vdW-DF2, Reuss's bound, as under hydrostatic pressure gives Bi2MnTe4 (R-3m) a bulk modulus of 23 GPa. LAK, Reuss's bound, as under hydrostatic pressure gives Cs2W3O12Te (P6_3, hexagonal) a bulk modulus of 51 GPa. r²SCAN predicts that sphalerite-type CdSe has a bulk modulus of 52 GPa. Measurements on CdSe (wurtzite, P63mc) find a bulk modulus of 53.7 GPa. PET-MAD, Reuss's bound at 300 K, on a structure that the potential relaxed and DFT didn't gives CsCl-type CsI a bulk modulus of 10 GPa. In experiments on CsI (Pm-3m), the bulk modulus is 12.8 GPa (CsCl structure, 298 K, adiabatic).